First-principles data

## Sr2TeSe2 in I4/mmm, tetragonal, at 1 GPa
r2SCAN results
mean electron effective mass: 0.31 m_e

## CsMg4SbAs2 in P4/mmm, +1% biaxial strain in the (100) plane
HSE06 results
mean electron effective mass: 0.22 m_e

## C4H8N2O2Se in P-1, triclinic
r2SCAN+rVV10 results
remark: doubtful: the cell may not be fully relaxed
mean electron effective mass: 3.78 m_e

## Zr4O4TeS3 in I4mm
LMBJ results
remark: doubtful
mean electron effective mass: 0.50 m_e